Computed values

At the PBEsol level, ellisite (Tl3AsS3) in R3m (remark: doubtful) shows a static dielectric constant of 25.4.

At the PBEsol level, AlGaH6 in Imma shows a static dielectric constant of 13.1.

At the PBE level, Cu3In2AlO6 in C2/m (remark: doubtful) shows a static dielectric constant of 9.2.

At the PBEsol level, ScIn3O6 in R3 shows a static dielectric constant of 14.4.

At the PBE level, Ga3ScAl2N6 in P31m shows a static dielectric constant of 11.2.

According to PBEsol, In3Al3SbP2As3 in P31m (remark: doubtful) has a static dielectric constant of 13.7.

According to PBEsol, YAlO3 in R-3c has a static dielectric constant of 56.5. As measured, YAlO3 (Pnma) has a static permittivity of 16 (298 K).

According to PBE, InGa2P3 in Cmc2_1 (remark: doubtful) has a static dielectric constant of 13.3.

According to PBEsol, K2AgAs in Cmcm (remark: doubtful) has a static dielectric constant of 12.2.

According to PBE+D3(BJ), Sn3ZnO4 in I4mm has a static dielectric constant of 16.5.

At the PBE level, Ti4NiPt3Si4 in P-43m (remark: doubtful) shows a static dielectric constant of 25.0.

At the PBEsol level, HfGeO4 in Cmmm shows a static dielectric constant of 20.3.

According to PBE, YSc4AlN6 in Cm (remark: doubtful) has a static dielectric constant of 60.7.

According to PBEsol, Al2InB3N6 in P31m has a static dielectric constant of 12.7.

According to PBEsol, Mg2ZrO4 in I-42d has a static dielectric constant of 11.4.

According to PBEsol, thenardite (Na2SO4) in Fddd has a static dielectric constant of 5.8. Measurements on it find a static permittivity of 7.9 (298 K).